DFT results

A self-trapped hole in ordered Hg0.5Cd0.5O [C2/m] was studied in r²SCAN (remark: The perfect crystal gains by a distortion that a defect or a carrier set off in another calculation, so it is probably unstable at 0 K, and these numbers are for the undistorted form; no self-trapped carrier was found), where its trapping energy equals 0.00 eV.
Within r²SCAN, a self-trapped hole in ZrF4 [P21/c] is found to have a trapping energy of 2.01 eV, a level above valence band of 4.55 eV and a distortion energy of 2.54 eV.
Within r²SCAN, a self-trapped hole in monoclinic hafnium molybdate [C2/c] is found to have a trapping energy of 0.54 eV, a level above valence band of 1.73 eV, a distortion energy of 1.19 eV and a hopping barrier of 0.22 eV.
A self-trapped electron in RbGe3As3 [Pnma] was studied in r2SCAN+rVV10 (remark: no self-trapped carrier was found), where its trapping energy equals 0.00 eV.
A self-trapped electron in Tl3SbS3 [R3m] was studied in r2SCAN+rVV10 (remark: no self-trapped carrier was found), where its trapping energy equals 0.00 eV.
A self-trapped hole in BaWTeO5F2 [P2_1/c] was studied in r²SCAN, where its trapping energy equals 0.85 eV, its level above valence band equals 2.06 eV, its distortion energy equals 1.21 eV and its hopping barrier equals 0.45 eV.
Within r²SCAN, a self-trapped hole in Be2TeSe [I-42d] (remark: no self-trapped carrier was found) is found to have a trapping energy of 0.00 eV.
Within r²SCAN, a self-trapped hole in delafossite CuInO2 [R-3m] (remark: no self-trapped carrier was found) is found to have a trapping energy of 0.00 eV.